Calculated properties

ZrCuSiAs-type LaZnAsO (P4/nmm) by r²SCAN+rVV10 -> ρ 6.54 g/cm3, formation energy ΔEcp relative to the most competing phases -135 meV/atom, atomization energy per atom 5.06 eV/atom
AcIn3 (Pm-3m) by DFT-r2SCAN -> ρ 8.03 g/cm3, formation energy ΔEcp relative to the most competing phases 72 meV/atom, atomization energy per atom 3.17 eV/atom, N(EF) 0.56 per eV per atom
Ba2HfMoO6 (No. 123) by DFT-r2SCAN -> ρ 7.65 g/cm3, formation energy ΔEcp relative to the most competing phases 22 meV/atom, atomization energy per atom 6.44 eV/atom, N(EF) 0.14 per eV per atom
Zn2NCl (No. 33) by DFT-PBE -> ρ 4.19 g/cm3, formation energy ΔEcp relative to the most competing phases -38 meV/atom, atomization energy per atom 2.72 eV/atom
SrCd(SeO4)2 (P321) by DFT-r2SCAN -> ρ 4.26 g/cm3, atomization energy per atom 3.92 eV/atom
perovskite strontium hafnium sulfide (No. 62) by r²SCAN+rVV10 -> ρ 5.23 g/cm3, formation energy ΔEcp relative to the most competing phases 12 meV/atom, atomization energy per atom 5.68 eV/atom
TlSr2SbO6 (P21/c) by DFT-r2SCAN -> ρ 7.08 g/cm3, formation energy ΔEcp relative to the most competing phases -24 meV/atom, atomization energy per atom 4.66 eV/atom
VNi (P4/mmm) by DFT-PBE -> ρ 7.65 g/cm3, formation energy ΔEcp relative to the most competing phases 22 meV/atom, atomization energy per atom 5.26 eV/atom, N(EF) 0.97 per eV per atom
LiCaC2N (No. 8) by DFT-r2SCAN -> ρ 2.26 g/cm3, formation energy ΔEcp relative to the most competing phases -25 meV/atom, atomization energy per atom 5.29 eV/atom
LiCr2O4 (No. 14) by DFT-r2SCAN -> ρ 4.72 g/cm3, atomization energy per atom 5.11 eV/atom, N(EF) 0.213 per eV per atom
Mn9O10 (No. 3) by r²SCAN+U -> ρ 4.23 g/cm3
LiMn2InO4 (No. 65) by r²SCAN+U -> ρ 5.58 g/cm3, formation energy ΔEcp relative to the most competing phases 16 meV/atom
CsYZnS3 (Cmcm) by DFT-r2SCAN -> ρ 3.87 g/cm3, formation energy ΔEcp relative to the most competing phases -23 meV/atom, atomization energy per atom 4.30 eV/atom
Ho3GaS6 (No. 36) by DFT-r2SCAN -> ρ 5.60 g/cm3, formation energy ΔEcp relative to the most competing phases -5 meV/atom
Cs3CoS3 (No. 15) by DFT-r2SCAN -> ρ 3.57 g/cm3, atomization energy per atom 3.30 eV/atom
Rb2Au3Tl (No. 51) by DFT-r2SCAN -> ρ 9.00 g/cm3, formation energy ΔEcp relative to the most competing phases -34 meV/atom, atomization energy per atom 2.64 eV/atom, N(EF) 0.092 per eV per atom
CsFe2S2 (No. 139) by DFT-PBE -> ρ 5.29 g/cm3, formation energy ΔEcp relative to the most competing phases 47 meV/atom, atomization energy per atom 4.01 eV/atom, N(EF) 0.35 per eV per atom
YbCdGe (No. 189) by DFT-r2SCAN -> ρ 8.91 g/cm3, formation energy ΔEcp relative to the most competing phases -44 meV/atom, atomization energy per atom 2.93 eV/atom, N(EF) 0.15 per eV per atom
zincblende copper(I) chloride by DFT-r2SCAN -> ρ 4.28 g/cm3, atomization energy per atom 3.15 eV/atom; vs observed: density 4.14 g/cm³ (cubic, 298 K), cohesive energy 3.16 eV per atom (heats of formation)
Ti8InPb (No. 83) by DFT-r2SCAN -> ρ 6.43 g/cm3, atomization energy per atom 4.39 eV/atom, N(EF) 0.55 per eV per atom
Mn5Co7B6 (No. 25) by DFT-r2SCAN -> ρ 7.53 g/cm3, formation energy ΔEcp relative to the most competing phases 20 meV/atom, atomization energy per atom 5.12 eV/atom, N(EF) 0.40 per eV per atom
lutetium oxyfluoride (No. 129) by vdW-DF-cx -> ρ 8.93 g/cm3, formation energy ΔEcp relative to the most competing phases 97 meV/atom
MgSn2F6 (Fdd2) by DFT-PBE -> ρ 3.04 g/cm3, atomization energy per atom 4.29 eV/atom
RbTlO2 (No. 166) by r²SCAN+rVV10 -> ρ 8.08 g/cm3, formation energy ΔEcp relative to the most competing phases -84 meV/atom, atomization energy per atom 3.41 eV/atom